DFT results

K₃YIr₂O₉ (P3̄m1, trigonal) by hybrid DFT (HSE06) => net magnetization 0.00 μB per atom
Fe₂InCrS₆ (C2/c, monoclinic) by DFT (r2SCAN) => net magnetization 0.00 μB per atom
Cu₂BeSiTe₄ (I4̄, tetragonal) by DFT (r2SCAN) => mass density 5.59 g cm⁻³, energy relative to the most stable decomposition products 5 meV atom⁻¹, atomisation energy per atom 3.37 eV atom⁻¹
NaIrGe₄ (I4/mcm, tetragonal) by DFT (r2SCAN) => modulus of rigidity 33 GPa, E 79 GPa
CsTl4F5 (C2/m) by DFT (r2SCAN) => average volume per atom 22.8 A^3/atom
Co3Zn5Ga4 (P4/mmm) by DFT (r2SCAN) => average volume per atom 13.3 A^3/atom
CsKVF7 (P21/m) by r2SCAN+U => net magnetization 0.00 μB per atom
GaAsO3 (P6322), temperature: 300 by Boltzmann equation in PET-MAD, on a structure that the potential relaxed and DFT didn't => coherence (tunnelling) conductivity normalised to total κL at room temperature (BTE, MLIP force constants) 3 %, 4-phonon scattering normalised by total scattering for heat-transporting modes at room temperature (phonon Boltzmann equation, MLFF) 4 %, Λ50 at room temperature (phonon BTE, MLIP) 63.3 nm